Calculated properties

r2SCAN+rVV10 run on SrPmAgTe3 (strontium promethium silver telluride) (P2_1/m, monoclinic) (remark: 4f levels left out) finished: E_hull = 0.0 meV/atom, theoretical density = 6.18 g/cc, spin-orbit-corrected formation energy per atom = -1.421 eV/atom
r2SCAN+rVV10 run on Ag(BF4)2 (C2/m, monoclinic) finished: E_hull = 11 meV/atom, E_coh = 4.66 eV/atom, theoretical density = 3.81 g/cc